With GGA-PBEsol, we obtain for the (11-20) facet of trigonal Pb3SSe2 (P-3m1) (8.5 Å thick) an EA of 3.6 eV.
With WC, we obtain for trigonal TiMn2Li2Se6 (P-31m) a mean density of states in a window of roughly ±0.4 eV centred on EF of 0.565 states/eV per atom, a spin polarization near the Fermi level of 35.21 % and a maximum atom-resolved spin moment of 3.496 μ_B.
Calculations on the (010) facet of triclinic Nb2Cu3O8 (P-1) (9.6 Å thick) with GGA-PBEsol (remark: not the ground state; doubtful) yield an EA of 3.4 eV.
With DFT-LDA, we obtain for the (10-10) facet of hexagonal Bi2ZnSc6 (P-62m) (20.2 Å thick) an E_vac − EF of 3.6 eV.
With DFT-LDA, we obtain for the (100) surface of TlHF2 (I4/mcm) (5.9 Å film) an EA of 3.8 eV.
With HSE, we obtain for the (100) facet of tetragonal SnAg2CaS4 (I-42m) (15.3 Å thick) a computed Eg^dir of 2.374 eV.
With vdW-DF, we obtain for a neutral vacant W site (Va_W) in cubic WV4Zr (F-43m) (24-atom cell, μi = μi(pure element)) (remark: doubtful: it includes the strain energy of another functional's geometry) a defect formation enthalpy ΔHf of 4.6 eV.
With HSE, we obtain for Cs2RbMnO4 (Imm2) a computed electronic band gap of 3.6 eV.
With optB88-vdW, we obtain for tetragonal GaPdRuHf (I-4m2) a mean density of states in a window of roughly ±0.2 eV centred on EF of 0.274 states/eV per atom and an average Fermi velocity of 6.811 10⁵ m/s.
With GGA-PBEsol, we obtain for a neutral Si-on-Sn antisite (site 5 of 5) in Sn5Ge3Si4 (Pm) (24-atom cell, from the pure elements) a defect formation enthalpy ΔHf of 0.0 eV.
With WC, we obtain for the (100) facet of tetragonal Ga2NbTa2 (P4/mbm) (10.3 Å thick) a computed electronic band gap of 0.0 eV.
Calculations on Al substituting for Zn (Al_Zn) in trigonal Zn2Au2LaBa (P-3m1) (sublattice concentration 1/8) with AM05 (remark: doubtful: it includes the strain energy of another functional's geometry) yield a ΔE_sub of -0.1 eV.
Calculations on the (101) facet of tetragonal Al2Rh3Fe (P4/mmm) (5.6 Å thick) with N12 yield a magnetic moment per atom of 0.7 μB per atom.
With r2SCAN+rVV10, we obtain for the (100) surface of PtPd3Ni4 (I4/mmm) (7.5 Å film) (remark: doubtful: it includes the strain energy of another functional's geometry) a surface energy per unit area of 2.3 J m-2.
With TASK, we obtain for a two-dimensional crystal of monoclinic Al2Se5 (C2/m) (thickness 1 layer) an electron band mass of 0.34 m_0.
With GGA-PBEsol, we obtain for orthorhombic ZnIr6Ti5 (Immm) a mean density of states in a window of roughly ±0.4 eV centred on EF of 0.684 states/eV per atom, a GH of 95.16 GPa, a modulus of elasticity (Hill average) of 252.8 GPa, a Hill-averaged Poisson ratio of 0.328, a polycrystalline longitudinal sound velocity of 5.153 km s⁻¹ and a transverse elastic wave velocity in the polycrystal of 2.605 km s⁻¹.
Calculations on tetragonal Ni5Fe4Mn (P4/m) with HSE yield a magnetic moment per atom of 2.0 μB per atom.
With GGA-PBEsol, we obtain for a (001) thin film of Zn5Mn2 (thickness ≈ 10 Å, indexed as {11-23} in the underlying hexagonal cell, Cr substituted for the outermost Mn) an E_vac − EF of 4.0 eV.
Calculations on hexagonal PtSc6SeS (P-6) with SevenNet-0 (machine-learned potential) yield an E_form of -1.1 eV atom⁻¹.
With r²SCAN, we obtain for Ba substituting for K (Ba_K) in triclinic KGeTe3 (P-1) (sublattice concentration 1/6) a lattice parameter a of 7.372 angstrom, a lattice parameter b of 7.685 angstrom, a c of 8.063 angstrom, an average distance from the dopant site to its 7 nearest neighbors of 3.671 angstrom and a per-atom volume change ΔV/V0 of 0.256 %.
With r²SCAN, we obtain for monoclinic Ag2ThNa2Se4 (C2/m) a lattice parameter a of 15.42 angstrom, a lattice parameter b of 4.235 angstrom and a c of 7.852 angstrom.
With HSE, we obtain for rhombohedral Al5Ga2P4As3 (R3m) a computed largest Eg near the Fermi energy of 1.820 eV and a computed occupied-unoccupied gap of 1.820 eV.
With WC, we obtain for the (11-20) facet of hexagonal BiTi4N2S (P-6m2) (8.0 Å thick) a mean density of states in a window of roughly ±0.2 eV centred on EF of 0.668 states/eV per atom.
Calculations on tetragonal NiCo2Ir (P4/mmm) with HSE yield a mean density of states in a window of roughly ±0.4 eV centred on EF of 0.373 states/eV per atom, a spin polarization near the Fermi level of -57.28 %, a GH of 64.72 GPa, a modulus of elasticity (Hill average) of 174.0 GPa, an elastic stiffness constant C11 of 251.2 GPa and an elastic stiffness constant C12 of 118.0 GPa.